film of Ba3Cd on ZrO2 / r2SCAN with HSE06 band edges (remark: a learned potential made the glass; doubtful) / hole barrier 4.375 eV
film of crystalline ScVN2 on Al2O3, with 7 O/nm² at the interface / r2SCAN with HSE06 band edges (remark: a learned potential made the glass; doubtful) / hole barrier 4.23 eV
film of crystalline Ti3VC4 on Al2O3, with 4.5 O/nm² at the interface / r2SCAN with HSE06 band edges (remark: a learned potential made the glass; doubtful) / hole barrier 4.368 eV
film of crystalline Mo3HfN4 on ZrO2, with 7 O/nm² at the interface / r2SCAN with HSE06 band edges (remark: a learned potential made the glass; doubtful) / hole barrier 4.076 eV
crystalline Ir on amorphous HfO2 / r2SCAN with HSE06 band edges (remark: a learned potential made the glass; doubtful) / hole barrier 2.796 eV
film of Ga0.7Al0.3O0.91N0.39 on GaN / r2SCAN with hybrid band edges (remark: a learned potential made the glass) / hole barrier 0.158 eV
film of Si0.8Ge0.2O2 on GaN / r2SCAN with hybrid band edges (remark: a learned potential made the glass) / hole barrier 2.635 eV
film of crystalline Sr on HfSiO4 / r2SCAN with HSE06 band edges (remark: a learned potential made the glass; doubtful) / hole barrier 5.213 eV